First-principles data

Q: What does DFT (r2SCAN) give for SnIrRuZr [I-4m2, tetragonal]?
A: The interband ε2 (0.5 eV) is 1.1, the interband ε2 (0.75 eV) is 1.9, the interband ε2 (1 eV) is 3.3, the interband ε2 (1.25 eV) is 6.7, the interband ε2 (1.5 eV) is 12 and the interband ε2 (2 eV) is 20.